Computed values

Crystal; Space group; Method; Enthalpy of formation [eV/atom]; experiment
KPt₇(CN)₁₅; C2; r2SCAN; 0.15; -
Li₂ReRu₂Ir₃; P-6m2; r2SCAN; -0.12; -
AlB₂ (aluminum diboride); P6/mmm; PBEsol; -0.07; formation enthalpy -67 kJ/mol (hexagonal)
LiGaO2; Fd-3m; r2SCAN; -2.18; -